We ran r2SCAN+U and HSE06 on Sr2CoGe2O7 [P-421m] (remark: signs depend on the cell's orientation) and found that its piezoelectric matrix element e14 (stress-charge form) is 0.13 C m⁻² and its piezoelectric matrix element e36 (stress-charge form) is -0.04 C m⁻².